Computed values

At the DFT (r2SCAN) level, cubic Mo (space group Im-3m) (uniaxial strain ⊥ (111), zero transverse strain) shows a d(Mo–Mo) (most elongated Mo–Mo bond, tensile strain ε = 0%) of 2.729 Å, a d(Mo–Mo) (most elongated Mo–Mo bond, tensile strain ε = 1.2%) of 2.762 Å, a d(Mo–Mo) (most elongated Mo–Mo bond, tensile strain ε = 3%) of 2.811 Å, a d(Mo–Mo) (most elongated Mo–Mo bond, tensile strain ε = 6%) of 2.893 Å, a d(Mo–Mo) (most elongated Mo–Mo bond, tensile strain ε = 9%) of 2.975 Å and a d(Mo–Mo) (most elongated Mo–Mo bond, tensile strain ε = 12%) of 3.057 Å.